tetragonal IrNiSi (P4/nmm), under an applied pressure of 1.5 GPa by r2SCAN => change in volume -0.619 %
tetragonal IrAl$_{8}$ (I4/mmm), under an applied pressure of 5 GPa by r2SCAN => change in volume -3.793 %
tetragonal Sr$_{2}$TeSe$_{2}$ (I4/mmm), under an applied pressure of 4 GPa by HSE06 => change in volume -9.165 %
hexagonal SiHBr$_{3}$ (P6$_{3}$), under an applied pressure of 2 GPa by HSE06+D3 => change in volume -21.59 %
Sr3Pb3N2Bi2 (P-3m1), at 3 GPa by r2SCAN => change in volume -6.973 %
cinnabar-type HgSe, under an applied pressure of 2 GPa by r²SCAN+D3(BJ) => change in volume -6.174 %
tetragonal CsPdC$_{2}$N$_{2}$Br (I4/mmm), under an applied pressure of 8 GPa by HSE06 => change in volume -23.62 %
trigonal Mo$_{2}$Ru$_{3}$ (P3m1), under an applied pressure of 12 GPa by r2SCAN => change in volume -3.630 %
α-NbPd$_{3}$, under an applied pressure of 2 GPa by r2SCAN => change in volume -0.891 %
La2Zn5Al3 (P-4m2), at 4.5 GPa by r2SCAN => change in volume -5.171 %
trigonal Fe$_{6}$CN$_{2}$ (P$\bar{3}$1m), under an applied pressure of 10 GPa by PBEsol => change in volume -3.670 %
trigonal Nb$_{2}$Mo$_{2}$CN$_{3}$ (P3m1), under an applied pressure of 3 GPa by r2SCAN => change in volume -0.901 %
tetragonal Mn$_{14}$CrCo (P4/mmm), under an applied pressure of 4 GPa by r2SCAN => change in volume -1.274 %
HgBrI (Cmc21), at 2 GPa by HSE06+D3 => change in volume -17.24 %
trigonal Ti$_{3}$TaTl$_{2}$C$_{2}$ (P3m1), under an applied pressure of 3 GPa by r2SCAN => change in volume -1.966 %
hexagonal W$_{3}$GaC$_{2}$ (P6$_{3}$/mmc), under an applied pressure of 16 GPa by r2SCAN => change in volume -5.211 %
chalcopyrite CuBSe$_{2}$ (I$\bar{4}$2d), under an applied pressure of 12 GPa by HSE06 => change in volume -9.593 %
rhombohedral Y$_{4}$N$_{3}$ (R$\bar{3}$m), under an applied pressure of 16 GPa by r2SCAN => change in volume -10.47 %
MgScTi4Co6 (I4/mmm), at 15 GPa by PBEsol => change in volume -8.063 %
tetragonal MgMnSe$_{2}$ (P4/mmm), under an applied pressure of 10 GPa by PBEsol (remark: not the ground state) => change in volume -12.23 %
hexagonal Zr$_{3}$NiLiCuAl$_{3}$ (P$\bar{6}$2c), under an applied pressure of 12 GPa by r2SCAN => change in volume -8.350 %
μ-Nb$_{6}$Co$_{7}$ (R$\bar{3}$m), under an applied pressure of 15 GPa by r2SCAN => change in volume -8.139 %
Hg2ZnSeTe2 (P3m1), at 2 GPa by r2SCAN => change in volume -4.040 %
tetragonal Fe$_{4}$Co$_{2}$PdNi (P4mm), under an applied pressure of 4 GPa by PBEsol => change in volume -1.791 %